Simulation summary

Crystal, Case, Theory, Remark, Result
ScF3(100) (5-fold-coordinated site), "ligand transfer F* + TiCl4 → Cl* + TiFCl3, which hands Cl to a top Sc atom (originally bonded to 5 F), 1.62 nm² supercell", ωB97M-V//r²SCAN+rVV10, r2SCAN+rVV10 missed its lab check on barriers; a higher saddle may lie on the way; a lower path may exist; a more strongly bound state lies off this path, "E_a,overall (largest rise from any state to a later one, incl. desorption) 1.52 eV"
HfF4 (100) surface, "ligand transfer F* + SiCl2(CH3)2 → Cl* + SiFCl(CH3)2, which hands Cl to a top Hf atom (originally bonded to 6 F), 1.52 nm² supercell", HSE06-D3(BJ)//r²SCAN+rVV10, r2SCAN+rVV10 missed its lab check on barriers; a more strongly bound state lies off this path, "E_a,overall (largest rise from any state to a later one, incl. desorption) 1.01 eV"
amorphous HfO2 with 6.7 OH per nm², "reaction O-H* + Ta(NtBu)(NEt2)3 → O-Ta(NtBu)(NEt2)2* + HNEt2 (first ligand exchange), 1.19 nm² cell", RPBE//r²SCAN+rVV10, r2SCAN+rVV10 missed its lab check on barriers; a barrierless path may exist; one patch of a glass that a learned potential made; other bonds change too, "E_a,overall incl. desorption (largest energy increase from any state to a later one) 1.34 eV"
α-Al2O3(0001) slab with a fluorinated surface holding 10.2 F per nm², "ligand transfer F* + Zn(C2H5)2 → C2H5* + ZnF(C2H5), which hands C2H5 to a top Al atom (originally bonded to 2 O and 2 F), 1.37 nm² supercell", HSE06-D3(BJ)//r²SCAN+rVV10, r2SCAN+rVV10 missed its lab check on barriers; a more strongly bound state lies off this path; the starting site has a lower form, "E_a,overall (largest rise from any state to a later one, incl. desorption) 1.13 eV"